Relaxed structures from a DFT study of Rh on Ge's site in Ge4SeS3 (P-1)

They can include metastable forms and reference structures, such as a clean host or a free molecule. Learned potentials proposed many of the starting structures, and made any amorphous part.

A periodic cell (Ge31RhS24Se8, atomic moments summing to 0.8 μB), relaxed in r2SCAN+rVV10 with forces of up to 0.12 eV/Å left:
64
Lattice="2.3529 -11.3034 -0.0003 -11.5463 -0.0593 -0.0006 -3.515 2.8268 -10.6645" pbc="T T T"
Rh -1.333 -7.167 -10.196
Ge -6.728 -7.458 -9.422
Ge -10.369 -4.617 -9.443
Ge -13.719 -1.917 -9.391
Ge -7.978 -1.819 -9.409
Ge -5.701 1.092 -9.45
Ge -4.485 -4.635 -9.342
Ge -11.336 0.916 -9.344
S -3.506 -7.838 -9.244
S -12.72 -4.922 -9.234
S -13.751 0.506 -9.159
S -9.076 -7.944 -9.146
S -6.867 -5.043 -9.055
S -10.354 -2.221 -9.081
S -4.57 -2.219 -9.064
S -8.052 0.6 -9.091
Se -0.627 -7.725 -7.802
S -9.782 -5.056 -7.107
S -5.133 0.659 -7.113
S -3.931 -5.056 -7.02
S -10.862 0.582 -6.97
Se -6.252 -7.854 -6.927
Ge -9.812 -7.464 -6.932
Se -7.476 -2.192 -6.919
Se -1.701 -2.141 -6.896
Ge -2.784 1.211 -6.935
Ge -3.695 -7.466 -6.833
Ge -1.541 -4.718 -6.819
Ge -7.407 -4.739 -6.715
Ge -10.737 -1.828 -6.701
Ge -4.952 -1.738 -6.723
Ge -8.472 0.941 -6.714
Ge -5.328 -3.851 -3.958
Ge -8.865 -1.139 -3.965
Ge -4.24 -9.476 -3.852
Ge -7.733 -6.832 -3.885
Ge -1.989 -6.699 -3.883
Ge -11.147 -3.87 -3.871
Ge -3.049 -1.056 -3.928
Ge -9.875 -9.566 -3.797
Se -11.012 -6.421 -3.678
Se -5.22 -6.387 -3.7
Se -6.358 -0.706 -3.72
S -1.853 -9.093 -3.58
S -8.749 -3.537 -3.64
S -2.952 -3.465 -3.631
Se -12.113 -0.73 -3.473
S -7.571 -9.199 -3.365
S -8.11 -6.308 -1.557
S -5.802 -3.529 -1.594
S -3.524 -0.649 -1.581
S -4.734 -9.177 -1.457
S -2.371 -6.279 -1.529
S -0.042 -3.441 -1.484
S -9.159 -0.785 -1.545
S 1.098 -9.113 -1.423
Ge -8.195 -3.896 -1.286
Ge -2.433 -3.84 -1.254
Ge -1.352 -9.553 -1.197
Ge -4.757 -6.742 -1.188
Ge 1.062 -6.621 -1.153
Ge -5.874 -1.115 -1.235
Ge -7.105 -9.778 -1.002
Ge -11.481 -1.03 -0.953

A periodic cell (Ge31RhS24Se8, charge +1), relaxed in r2SCAN+rVV10 with forces of up to 0.10 eV/Å left:
64
Lattice="2.3529 -11.3034 -0.0003 -11.5463 -0.0593 -0.0006 -3.515 2.8268 -10.6645" pbc="T T T"
Ge -6.776 -7.239 -9.684
Ge -12.531 -7.439 -9.573
Ge -4.696 -4.703 -9.639
Ge -13.74 -1.89 -9.483
Ge -8.044 -1.782 -9.472
Ge -5.691 0.947 -9.527
Ge -10.276 -4.628 -9.394
Ge -11.374 0.97 -9.443
S -9.075 -7.87 -9.232
S -3.412 -7.858 -9.248
S -4.596 -2.315 -9.228
S -13.775 0.551 -9.155
S -12.64 -5.047 -9.08
S -7.005 -4.932 -9.139
S -10.403 -2.217 -9.093
S -8.076 0.624 -9.121
S -4.019 -5.058 -7.327
Se -6.317 -7.781 -7.222
S -10.898 0.617 -7.065
S -5.1 0.587 -7.149
Se -0.51 -7.84 -7.049
S -9.76 -5.065 -7.041
Se -1.749 -2.158 -6.967
Se -7.512 -2.132 -6.977
Ge -3.867 -7.39 -6.875
Ge -9.542 -7.477 -6.817
Ge -1.684 -4.687 -6.758
Ge -4.981 -1.816 -6.821
Ge -2.729 0.947 -6.806
Ge -8.524 1.012 -6.774
Ge -7.404 -4.651 -6.693
Ge -10.775 -1.791 -6.729
Ge -11.141 -3.914 -3.971
Ge -5.382 -3.794 -3.956
Ge -8.861 -1.065 -3.954
Ge -7.793 -6.727 -3.938
Ge -10.081 -9.534 -3.822
Se -5.251 -6.344 -3.796
Ge -3.125 -0.967 -3.833
Ge -3.892 -9.473 -3.704
Ge -1.914 -6.975 -3.696
Se -10.972 -6.452 -3.661
S -8.76 -3.488 -3.678
S -3.011 -3.406 -3.657
Se -12.14 -0.753 -3.74
Se -6.326 -0.705 -3.668
S -7.692 -9.118 -3.636
S -1.714 -9.172 -2.751
S -8.124 -6.298 -1.569
S -5.848 -3.491 -1.581
S -0.061 -3.495 -1.616
S -9.267 -0.67 -1.6
S -4.768 -9.099 -1.529
S -2.425 -6.191 -1.512
S 1.152 -9.183 -1.369
S -3.431 -0.692 -1.38
Ge -7.119 -9.563 -1.282
Ge -4.819 -6.648 -1.294
Ge -8.248 -3.872 -1.318
Ge -2.47 -3.786 -1.318
Ge -11.626 -1.143 -1.272
Ge 1.082 -6.759 -1.179
Ge -5.809 -1.093 -1.193
Rh -0.999 -9.762 -0.484

A periodic cell (Ge31RhS24Se8, charge -1), relaxed in r2SCAN+rVV10 with forces of up to 0.11 eV/Å left:
64
Lattice="2.3529 -11.3034 -0.0003 -11.5463 -0.0593 -0.0006 -3.515 2.8268 -10.6645" pbc="T T T"
Ge -6.703 -7.272 -10.005
Ge -4.725 -4.788 -9.651
Ge -2.213 -1.847 -9.451
Ge -5.724 0.943 -9.47
Ge -12.484 -7.532 -9.42
Ge -8.002 -1.822 -9.405
Ge -11.518 1.095 -9.403
Ge -10.228 -4.688 -9.33
S -3.418 -7.88 -9.23
S -4.576 -2.331 -9.202
S -9.433 -7.878 -9.109
S -7.028 -4.895 -9.148
S -10.368 -2.252 -9.078
S -13.883 0.515 -9.107
S -8.095 0.593 -9.087
S -12.605 -5.114 -9.05
Se -6.389 -7.782 -7.274
S -4.02 -5.094 -7.306
S -5.165 0.566 -7.093
S -9.757 -5.087 -6.987
S -10.942 0.61 -7.048
Se -0.656 -7.864 -6.884
Ge -3.966 -7.431 -6.855
Se -7.498 -2.166 -6.915
Se -1.733 -2.196 -6.942
Ge -9.634 -7.535 -6.778
Ge -4.983 -1.842 -6.812
Ge -2.805 0.918 -6.752
Ge -7.363 -4.723 -6.747
Ge -1.679 -4.736 -6.743
Ge -10.766 -1.788 -6.733
Ge -8.576 1.069 -6.749
Ge -7.693 -6.715 -3.985
Ge -5.348 -3.784 -3.962
Ge -9.939 -9.462 -3.856
Ge -11.138 -3.889 -3.94
Ge -8.88 -1.041 -3.922
Se -5.173 -6.32 -3.803
Ge -3.15 -0.94 -3.791
Ge -3.818 -9.446 -3.679
S -7.502 -9.112 -3.709
Ge -1.857 -6.997 -3.666
Se -12.158 -0.711 -3.721
Se -10.935 -6.411 -3.648
S -8.758 -3.462 -3.646
S -2.991 -3.395 -3.65
Se -6.355 -0.681 -3.645
S -1.624 -9.187 -2.709
S -8.028 -6.266 -1.602
S -5.818 -3.489 -1.576
S -0.064 -3.466 -1.59
S -9.309 -0.617 -1.573
S -4.735 -9.062 -1.525
S 1.423 -9.133 -1.49
S -2.383 -6.194 -1.493
S -3.455 -0.744 -1.371
Ge -7.175 -9.48 -1.318
Ge -4.777 -6.637 -1.275
Ge -8.212 -3.869 -1.292
Ge -2.47 -3.776 -1.294
Ge -11.661 -1.104 -1.254
Ge -10.348 -6.877 -1.188
Ge -5.813 -1.11 -1.169
Rh -0.969 -9.772 -0.426

A periodic cell (Ge31RhS24Se8, charge -1, atomic moments summing to 1.6 μB), relaxed in r2SCAN+rVV10:
64
Lattice="2.3529 -11.3034 -0.0003 -11.5463 -0.0593 -0.0006 -3.515 2.8268 -10.6645" pbc="T T T"
Ge -6.711 -7.243 -9.841
Ge -4.67 -4.76 -9.764
Ge -12.512 -7.48 -9.467
Ge -2.28 -1.772 -9.464
Ge -10.246 -4.666 -9.358
Ge -8.009 -1.808 -9.43
Ge -5.662 0.939 -9.432
Ge -11.466 1.048 -9.428
S -9.236 -7.876 -9.176
S -3.39 -7.878 -9.218
S -7 -4.931 -9.177
S -4.624 -2.17 -9.179
S -12.615 -5.069 -9.075
S -10.38 -2.24 -9.093
S -13.849 0.595 -9.109
S -8.06 0.602 -9.103
Se -6.336 -7.783 -7.257
S -4.015 -5.043 -7.327
S -10.916 0.614 -7.063
S -5.147 0.644 -7.052
S -9.727 -5.083 -7.016
Se -1.746 -2.149 -6.961
Se -0.572 -7.812 -6.926
Ge -3.886 -7.38 -6.852
Se -7.497 -2.163 -6.947
Ge -9.565 -7.51 -6.812
Ge -7.341 -4.703 -6.757
Ge -1.698 -4.685 -6.756
Ge -4.966 -1.789 -6.819
Ge -8.546 1.04 -6.766
Ge -10.777 -1.79 -6.743
Ge -2.768 0.973 -6.744
Ge -7.753 -6.735 -3.964
Ge -11.154 -3.899 -3.955
Ge -5.365 -3.83 -3.99
Ge -8.875 -1.064 -3.944
Ge -10.037 -9.488 -3.828
Ge -3.884 -9.467 -3.753
Se -5.223 -6.362 -3.813
Ge -3.157 -1.017 -3.846
S -7.613 -9.123 -3.685
Ge -1.906 -6.965 -3.718
Se -10.968 -6.417 -3.651
S -8.772 -3.484 -3.666
S -2.997 -3.47 -3.692
Se -12.167 -0.726 -3.741
Se -6.354 -0.706 -3.671
S -1.717 -9.169 -2.797
S -4.761 -9.104 -1.557
S -8.074 -6.292 -1.59
S -5.838 -3.534 -1.609
S -0.087 -3.462 -1.606
S -9.302 -0.644 -1.598
S -2.424 -6.206 -1.516
S -3.438 -0.804 -1.462
S 1.272 -9.146 -1.441
Ge -7.14 -9.522 -1.307
Ge -4.803 -6.665 -1.288
Ge -8.223 -3.881 -1.308
Ge -2.505 -3.778 -1.32
Ge -11.671 -1.105 -1.277
Ge -10.412 -6.849 -1.174
Ge -5.771 -1.13 -1.205
Rh -0.986 -9.771 -0.453

A periodic cell (Ge31RhS24Se8, charge -3), relaxed in r2SCAN+rVV10 with forces of up to 0.21 eV/Å left:
64
Lattice="2.3529 -11.3034 -0.0003 -11.5463 -0.0593 -0.0006 -3.515 2.8268 -10.6645" pbc="T T T"
Ge -6.713 -7.285 -10.179
Ge -4.685 -4.841 -10.158
Ge -12.559 -7.493 -9.359
Ge -7.986 -1.812 -9.394
Ge -2.405 -1.712 -9.426
Ge -5.709 1.005 -9.365
Ge -11.587 1.191 -9.409
S -7.017 -4.938 -9.3
Ge -10.238 -4.711 -9.325
S -3.515 -7.814 -9.223
S -9.571 -7.806 -9.09
S -12.624 -5.08 -9.062
S -10.373 -2.245 -9.109
S -4.701 -1.949 -9.12
S -13.92 0.641 -9.058
S -8.088 0.612 -9.092
Se -6.458 -7.754 -7.142
S -4.017 -4.994 -7.149
S -10.971 0.653 -7.069
S -9.709 -5.057 -6.99
Se -1.764 -2.132 -6.954
S -5.242 0.748 -6.982
Ge -7.257 -4.76 -6.925
Se -7.503 -2.182 -6.93
Se -0.727 -7.748 -6.796
Ge -9.674 -7.484 -6.779
Ge -3.986 -7.338 -6.808
Ge -10.811 -1.75 -6.785
Ge -4.996 -1.703 -6.824
Ge -1.73 -4.684 -6.7
Ge -2.871 1.045 -6.696
Ge -8.611 1.102 -6.736
Ge -7.62 -6.78 -4.075
Ge -5.271 -3.929 -4.112
Ge -3.101 -1.114 -3.952
Ge -9.932 -9.469 -3.88
Ge -11.142 -3.891 -3.934
Ge -8.864 -1.075 -3.932
Ge -3.841 -9.502 -3.772
Se -5.126 -6.431 -3.795
Se -12.123 -0.724 -3.783
S -7.487 -9.161 -3.724
Ge -1.858 -6.997 -3.691
S -2.918 -3.571 -3.747
Se -6.339 -0.737 -3.699
Se -10.936 -6.402 -3.626
S -8.764 -3.487 -3.636
S -1.648 -9.25 -2.826
S -7.982 -6.317 -1.659
S -5.777 -3.61 -1.698
S -4.704 -9.137 -1.568
S -0.105 -3.409 -1.587
S -3.349 -0.964 -1.581
S -9.318 -0.614 -1.58
S 1.426 -9.168 -1.526
S -2.368 -6.249 -1.495
Ge -7.162 -9.487 -1.322
Ge -8.14 -3.939 -1.3
Ge -2.523 -3.682 -1.319
Ge -5.686 -1.229 -1.252
Ge -0.155 -0.988 -1.285
Ge -10.289 -6.883 -1.16
Ge -4.734 -6.701 -1.219
Rh -1.064 -9.799 -0.544

A periodic cell (Ge31RhS24Se8, charge -2, atomic moments summing to 0.8 μB), relaxed in r2SCAN+rVV10:
64
Lattice="2.3529 -11.3034 -0.0003 -11.5463 -0.0593 -0.0006 -3.515 2.8268 -10.6645" pbc="T T T"
Ge -6.647 -7.257 -10.018
Ge -4.662 -4.833 -9.926
Ge -12.496 -7.497 -9.42
Ge -7.985 -1.826 -9.413
Ge -2.352 -1.74 -9.448
Ge -5.66 0.936 -9.403
Ge -11.525 1.112 -9.422
Ge -10.226 -4.69 -9.349
S -3.403 -7.872 -9.233
S -7.02 -4.914 -9.231
S -9.396 -7.864 -9.132
S -12.604 -5.082 -9.081
S -10.368 -2.249 -9.108
S -4.663 -2.058 -9.143
S -13.89 0.618 -9.09
S -8.058 0.593 -9.108
S -4.015 -5.041 -7.351
Se -6.364 -7.78 -7.302
S -10.934 0.622 -7.074
S -9.723 -5.074 -7.009
Se -1.758 -2.15 -6.964
S -5.192 0.698 -7.017
Se -0.631 -7.786 -6.872
Ge -3.936 -7.362 -6.86
Se -7.51 -2.166 -6.931
Ge -9.605 -7.506 -6.805
Ge -7.302 -4.73 -6.842
Ge -1.721 -4.696 -6.766
Ge -10.791 -1.784 -6.774
Ge -4.988 -1.743 -6.819
Ge -8.563 1.071 -6.781
Ge -2.813 1.003 -6.729
Ge -7.713 -6.736 -4.004
Ge -11.166 -3.882 -3.958
Ge -5.357 -3.856 -4.028
Ge -8.889 -1.053 -3.95
Ge -9.987 -9.462 -3.862
Ge -3.165 -1.047 -3.874
Se -5.197 -6.377 -3.819
Se -12.173 -0.713 -3.758
Ge -3.837 -9.473 -3.731
S -7.546 -9.126 -3.724
Ge -1.885 -7.006 -3.692
S -8.785 -3.473 -3.666
S -2.989 -3.506 -3.725
Se -6.367 -0.709 -3.681
Se -10.966 -6.398 -3.649
S -1.654 -9.217 -2.759
S -4.739 -9.101 -1.558
S -8.047 -6.285 -1.622
S -5.839 -3.553 -1.64
S -0.109 -3.442 -1.611
S -9.322 -0.625 -1.601
S 1.378 -9.132 -1.496
S -2.404 -6.219 -1.511
S -3.434 -0.887 -1.5
Ge -7.161 -9.495 -1.33
Ge -4.777 -6.674 -1.267
Ge -8.217 -3.886 -1.311
Ge -2.528 -3.75 -1.332
Ge -0.147 -1.023 -1.287
Ge -10.365 -6.86 -1.179
Ge -5.766 -1.164 -1.219
Rh -0.966 -9.797 -0.447

A periodic cell (Ge31RhS24Se8, atomic moments summing to 0.8 μB), relaxed in r2SCAN+rVV10 with forces of up to 0.10 eV/Å left:
64
Lattice="2.3529 -11.3034 -0.0003 -11.5463 -0.0593 -0.0006 -3.515 2.8268 -10.6645" pbc="T T T"
Ge -6.776 -7.242 -9.745
Ge -4.691 -4.706 -9.652
Ge -12.521 -7.451 -9.526
Ge -2.219 -1.82 -9.452
Ge -5.685 0.939 -9.484
Ge -8.018 -1.805 -9.425
Ge -11.409 1.004 -9.423
S -3.405 -7.862 -9.259
Ge -10.256 -4.653 -9.349
S -9.145 -7.872 -9.195
S -4.599 -2.262 -9.181
S -12.629 -5.058 -9.059
S -7.021 -4.92 -9.117
S -10.385 -2.234 -9.075
S -13.801 0.562 -9.125
S -8.068 0.607 -9.095
S -4.017 -5.05 -7.288
Se -6.329 -7.782 -7.219
S -5.118 0.614 -7.105
Se -0.54 -7.839 -6.995
S -9.753 -5.076 -7
S -10.903 0.616 -7.049
Ge -3.886 -7.386 -6.877
Se -1.74 -2.162 -6.941
Se -7.502 -2.144 -6.933
Ge -9.555 -7.496 -6.802
Ge -4.975 -1.797 -6.798
Ge -2.744 0.948 -6.774
Ge -8.531 1.029 -6.752
Ge -7.381 -4.675 -6.694
Ge -1.68 -4.697 -6.732
Ge -10.769 -1.791 -6.718
Ge -5.368 -3.817 -3.958
Ge -7.76 -6.734 -3.939
Ge -11.151 -3.901 -3.949
Ge -8.869 -1.062 -3.934
Ge -10.042 -9.504 -3.815
Se -5.227 -6.358 -3.784
Ge -3.142 -1.005 -3.82
Ge -3.871 -9.478 -3.681
S -7.631 -9.124 -3.652
Ge -1.894 -7.001 -3.671
S -8.767 -3.485 -3.661
S -2.999 -3.451 -3.662
Se -12.155 -0.734 -3.721
Se -6.341 -0.709 -3.652
Se -10.967 -6.43 -3.647
S -1.678 -9.208 -2.744
S -8.096 -6.294 -1.568
S -5.846 -3.513 -1.58
S -0.069 -3.48 -1.596
S -9.285 -0.658 -1.583
S -4.755 -9.1 -1.507
S -2.412 -6.208 -1.492
S 1.251 -9.147 -1.404
S -3.443 -0.784 -1.408
Ge -7.13 -9.542 -1.283
Ge -4.802 -6.652 -1.269
Ge -8.239 -3.876 -1.305
Ge -2.483 -3.786 -1.306
Ge -11.646 -1.127 -1.258
Ge -10.429 -6.837 -1.168
Ge -5.785 -1.121 -1.179
Rh -0.962 -9.792 -0.5

A periodic cell (Ge31RhS24Se8, charge -1), relaxed in r2SCAN+rVV10 with forces of up to 0.12 eV/Å left:
64
Lattice="2.3529 -11.3034 -0.0003 -11.5463 -0.0593 -0.0006 -3.515 2.8268 -10.6645" pbc="T T T"
Rh -11.24 -6.962 -9.552
Ge -6.841 -7.447 -9.404
Ge -4.507 -4.642 -9.37
Ge -2.223 -1.81 -9.418
Ge -8.112 -1.738 -9.428
Ge -5.762 1.188 -9.45
S -12.678 -5.066 -9.289
Ge -10.233 -4.732 -9.33
Ge -11.392 0.885 -9.281
S -3.614 -7.813 -9.173
S -6.897 -5.039 -9.063
S -4.614 -2.203 -9.119
S -10.447 -2.109 -9.069
S -13.802 0.539 -9.149
S -8.144 0.648 -9.072
S -9.266 -7.994 -8.908
Se -0.541 -7.666 -7.31
S -3.952 -5.043 -7.052
S -5.14 0.689 -7.107
Se -1.765 -2.181 -6.952
Se -6.415 -7.807 -6.901
Ge -3.839 -7.477 -6.869
S -9.696 -5.003 -6.918
Ge -1.547 -4.753 -6.901
Se -7.514 -2.138 -6.948
S -10.95 0.585 -6.913
Ge -2.774 1.111 -6.854
Ge -4.994 -1.705 -6.782
Ge -7.336 -4.66 -6.682
Ge -10.798 -1.831 -6.713
Ge -8.57 0.982 -6.703
Ge -9.711 -7.395 -6.478
Ge -4.208 -9.505 -3.967
Ge -11.094 -3.944 -3.981
Ge -5.321 -3.881 -3.983
Ge -8.846 -1.188 -4.038
Ge -3.102 -1.097 -4.006
Ge -9.978 -9.56 -3.912
Ge -7.737 -6.786 -3.862
Ge -1.972 -6.7 -3.938
Se -6.353 -0.74 -3.771
S -1.859 -9.101 -3.662
Se -10.985 -6.451 -3.682
Se -5.198 -6.413 -3.739
S -2.959 -3.489 -3.671
Se -12.152 -0.782 -3.709
S -8.714 -3.578 -3.64
S -7.616 -9.182 -3.462
S -4.696 -9.192 -1.558
S 1.091 -9.206 -1.571
S -2.358 -6.305 -1.572
S -5.805 -3.525 -1.605
S -0.047 -3.501 -1.601
S -9.225 -0.772 -1.647
S -3.522 -0.668 -1.631
S -8.052 -6.372 -1.51
Ge -1.273 -9.563 -1.268
Ge -8.187 -3.939 -1.26
Ge -2.44 -3.879 -1.29
Ge -5.886 -1.101 -1.268
Ge -6.989 -9.759 -1.199
Ge -4.75 -6.733 -1.216
Ge -11.626 -1.159 -1.199
Ge -10.413 -6.872 -1.079

A periodic cell (Ge31RhS24Se8, charge -3), relaxed in r2SCAN+rVV10 with forces of up to 0.11 eV/Å left:
64
Lattice="2.3529 -11.3034 -0.0003 -11.5463 -0.0593 -0.0006 -3.515 2.8268 -10.6645" pbc="T T T"
Rh -1.514 -6.989 -10.606
Ge -6.782 -7.491 -9.359
Ge -4.427 -4.667 -9.359
Ge -10.3 -4.613 -9.391
Ge -13.7 -1.825 -9.363
Ge -8.014 -1.772 -9.424
Ge -5.675 1.069 -9.392
Ge -11.45 1.022 -9.32
S -3.444 -7.896 -9.142
S -12.618 -4.948 -9.147
S -4.549 -2.233 -9.062
S -8.086 0.625 -9.051
S -9.152 -7.881 -9.003
S -6.824 -5.051 -9.045
S -10.37 -2.18 -9.046
S -13.805 0.593 -9.009
Se -0.529 -7.778 -7.043
S -3.868 -5.089 -7.034
S -9.726 -5.034 -7.016
S -5.122 0.629 -7.021
Se -6.268 -7.837 -6.871
Se -7.475 -2.175 -6.93
Se -1.713 -2.134 -6.871
S -10.882 0.614 -6.947
Ge -3.686 -7.511 -6.824
Ge -1.473 -4.711 -6.819
Ge -7.37 -4.698 -6.695
Ge -10.752 -1.786 -6.669
Ge -4.963 -1.757 -6.713
Ge -8.498 0.952 -6.675
Ge -9.646 -7.453 -6.634
Ge -2.747 1.081 -6.628
Ge -1.832 -6.813 -4.177
Ge -9.874 -9.548 -4.065
Ge -4.176 -9.48 -3.903
Ge -7.695 -6.762 -3.899
Ge -11.147 -3.861 -3.903
Ge -5.293 -3.875 -3.894
Ge -3.095 -1.076 -3.907
S -1.74 -9.199 -3.795
Se -10.896 -6.424 -3.841
Ge -8.966 -1.026 -3.827
Se -5.166 -6.397 -3.684
S -8.758 -3.451 -3.658
Se -6.416 -0.72 -3.737
S -2.935 -3.483 -3.603
S -7.61 -9.128 -3.452
Se -12.17 -0.697 -3.524
S 0.98 -8.996 -1.737
S -2.227 -6.367 -1.686
S -4.422 -9.215 -1.578
S -8.142 -6.239 -1.573
S 0.035 -3.645 -1.58
S -5.834 -3.489 -1.56
S -3.586 -0.604 -1.581
S -9.253 -0.668 -1.489
Ge -1.422 -9.452 -1.392
Ge 0.981 -6.544 -1.324
Ge -2.272 -3.986 -1.271
Ge -8.249 -3.833 -1.311
Ge -5.938 -1.05 -1.252
Ge -4.544 -6.882 -1.229
Ge -7.401 -9.593 -0.938
Ge -0.143 -0.667 -0.899

A periodic cell (Ge31RhS24Se8, charge -3), relaxed in r2SCAN+rVV10:
64
Lattice="2.3529 -11.3034 -0.0003 -11.5463 -0.0593 -0.0006 -3.515 2.8268 -10.6645" pbc="T T T"
Rh -2.069 -7.049 -10.498
Ge -6.876 -7.469 -9.383
Ge -10.37 -4.64 -9.417
Ge -4.503 -4.616 -9.376
Ge -8.058 -1.801 -9.389
Ge -2.22 -1.704 -9.363
Ge -5.711 0.973 -9.282
Ge -11.533 1.05 -9.314
S -12.674 -5.022 -9.205
S -6.896 -5.037 -9.053
S -3.524 -8.015 -8.961
S -9.259 -7.852 -8.993
S -10.417 -2.194 -9.047
S -4.612 -2.198 -9.025
S -8.115 0.585 -9.011
S -13.865 0.626 -8.944
Se -0.609 -7.762 -6.956
S -3.922 -5.078 -7.044
S -9.79 -5.012 -7.023
Se -6.349 -7.822 -6.882
Ge -1.509 -4.738 -6.87
Se -7.515 -2.184 -6.891
Se -1.746 -2.152 -6.89
S -10.934 0.62 -6.947
S -5.189 0.597 -6.927
Ge -3.8 -7.46 -6.661
Ge -7.431 -4.703 -6.693
Ge -10.796 -1.792 -6.676
Ge -4.996 -1.796 -6.654
Ge -9.717 -7.416 -6.613
Ge -8.562 0.963 -6.636
Ge -2.832 1.115 -6.485
Ge -1.82 -6.907 -4.216
Ge -9.817 -9.561 -4.116
Ge -4.065 -9.494 -4.008
Ge -7.663 -6.722 -3.95
Ge -11.201 -3.805 -3.872
Ge -5.283 -3.835 -3.924
Ge -3.068 -1.063 -3.87
Se -10.905 -6.35 -3.841
Ge -8.915 -0.998 -3.812
S -1.752 -9.211 -3.741
Se -5.162 -6.349 -3.699
Se -6.355 -0.719 -3.721
S -7.476 -9.122 -3.638
S -2.926 -3.494 -3.637
S -8.791 -3.403 -3.625
Se -12.138 -0.659 -3.474
S 1.201 -8.827 -1.832
S -2.263 -6.377 -1.66
S -4.545 -9.158 -1.605
S -8.096 -6.197 -1.596
S -0.038 -3.589 -1.556
S -5.832 -3.483 -1.568
S -3.496 -0.797 -1.518
S -9.218 -0.582 -1.473
Ge -10.511 -6.541 -1.347
Ge -2.344 -4 -1.279
Ge -8.225 -3.814 -1.299
Ge -6.959 -9.523 -1.243
Ge -4.564 -6.781 -1.227
Ge -5.871 -1.06 -1.233
Ge -0.821 -9.74 -0.797
Ge -0.285 -0.626 -0.791

A periodic cell (Ge71RhS54Se18, charge +1), relaxed in r2SCAN+rVV10:
144
Lattice="6.8548 8.5378 -10.6638 6.9353 8.5062 10.6651 10.3842 -8.4173 -10.6642" pbc="T T T"
Se 17.809 0.843 -18.496
Ge 14.703 1.159 -17.54
Ge 14.249 -0.886 -14.63
Ge 16.466 1.88 -14.618
Ge 13.089 4.747 -14.635
Ge 18.846 4.789 -14.627
Se 14.372 -3.427 -14.353
Se 13.223 2.223 -14.422
Se 18.984 2.25 -14.446
S 16.623 -0.524 -14.348
S 15.459 5.105 -14.334
S 21.221 5.169 -14.28
S 13.769 -0.565 -12.263
S 10.314 2.226 -12.253
S 16.07 2.278 -12.256
S 12.607 5.049 -12.258
S 18.349 5.08 -12.26
S 11.472 -3.341 -12.211
Ge 11.377 -0.917 -11.963
Ge 15.961 4.693 -11.973
Ge 13.695 1.852 -11.931
Ge 10.229 4.635 -11.945
Ge 12.564 7.46 -11.884
Ge 18.244 7.491 -11.898
Rh 10.242 -7.133 -10.233
Ge 12.768 -4.476 -9.468
Ge 21.978 6.896 -9.459
Ge 9.288 -1.665 -9.423
Ge 15.096 -1.637 -9.394
Ge 8.174 3.862 -9.405
Ge 13.923 3.994 -9.394
Ge 19.684 4.017 -9.403
Ge 10.586 6.705 -9.359
S 10.373 -4.917 -9.315
Ge 11.643 1.137 -9.338
Ge 17.41 1.172 -9.319
Ge 16.255 6.823 -9.334
S 21.897 9.329 -9.311
S 8.171 6.269 -9.168
S 10.5 9.157 -9.168
S 12.714 -2.077 -9.105
S 15.02 0.775 -9.052
S 11.539 3.559 -9.057
S 17.306 3.597 -9.061
S 13.865 6.418 -9.054
S 19.623 6.443 -9.097
S 16.139 9.249 -9.055
S 9.249 0.737 -9.04
S 7.606 -4.984 -7.052
S 5.216 6.402 -7.123
Se 9.832 -2.172 -6.978
S 6.375 0.711 -6.969
S 12.161 0.701 -6.985
S 11.011 6.362 -6.989
S 16.788 6.409 -6.981
Se 19.105 9.282 -6.988
Ge 9.992 -4.727 -6.874
Se 8.625 3.576 -6.905
Se 14.392 3.615 -6.903
Ge 7.579 6.892 -6.946
Se 13.229 9.264 -6.907
Ge 9.776 9.6 -6.942
Ge 6.53 -1.691 -6.687
Ge 12.317 -1.716 -6.728
Ge 8.752 1.051 -6.668
Ge 14.533 1.08 -6.686
Ge 5.372 3.997 -6.73
Ge 11.143 3.958 -6.686
Ge 16.91 4.001 -6.696
Ge 13.383 6.732 -6.684
Ge 19.175 6.764 -6.72
Ge 15.733 9.667 -6.686
Ge 8.467 -1.03 -3.963
Ge 15.414 7.563 -3.952
Ge 17.645 10.332 -3.965
Ge 14.232 -0.968 -3.892
Ge 4.934 1.883 -3.868
Ge 10.838 1.895 -3.945
Ge 7.226 4.665 -3.915
Ge 13.043 4.663 -3.914
Ge 18.804 4.675 -3.872
Ge 9.629 7.561 -3.947
Ge 11.844 10.342 -3.926
Ge 14.207 13.317 -3.865
Ge 16.61 1.922 -3.822
Se 5.192 -0.643 -3.701
Se 10.976 -0.638 -3.733
Se 9.751 5.019 -3.713
Se 15.549 5.04 -3.657
S 17.791 7.929 -3.665
Se 14.343 10.787 -3.675
S 7.305 2.26 -3.606
S 13.203 2.263 -3.59
S 12.007 7.934 -3.638
S 16.599 13.58 -3.633
Se 16.725 -0.544 -3.444
S 18.914 2.281 -3.358
S 2.361 -0.717 -1.552
S 8.062 -0.616 -1.59
S 10.304 2.221 -1.59
S 12.618 5.089 -1.565
S 9.136 7.879 -1.576
S 14.915 7.91 -1.593
S 11.447 10.766 -1.564
S 13.759 -0.584 -1.55
S 16.055 2.293 -1.461
S 6.823 5.054 -1.549
S 4.402 2.183 -1.444
S 13.726 13.695 -1.441
Ge 7.928 1.804 -1.272
Ge 6.744 7.487 -1.309
Ge 12.518 7.514 -1.288
Ge 9.065 10.3 -1.273
Ge 13.596 1.82 -1.199
Ge 4.44 4.642 -1.188
Ge 10.241 4.646 -1.231
Ge 14.872 10.312 -1.205
Ge 11.318 13.189 -1.245
Ge 2.092 1.588 -1.063
Ge 16.037 4.783 -1.131
Ge 13.859 16.081 -1.007
Ge 11.638 1.169 1.228
Ge 5.994 1.108 1.252
Ge 8.209 3.954 1.327
Ge 13.956 3.99 1.298
Ge 10.458 6.816 1.269
Ge 12.791 9.608 1.334
S 5.831 3.529 1.596
S 11.575 3.58 1.606
S 8.088 6.378 1.607
S 13.855 6.406 1.606
S 10.396 9.227 1.613
S 12.71 12.025 1.595
S 2.904 3.478 3.531
S 8.714 3.533 3.686
S 7.546 9.171 3.713
Se 5.178 6.373 3.766
Se 10.955 6.409 3.759
Se 9.789 12.066 3.754
Ge 5.278 3.826 3.938
Ge 11.089 3.878 3.98
Ge 7.691 6.758 3.966
Ge 9.928 9.533 3.974
Ge 9.65 7.424 6.674
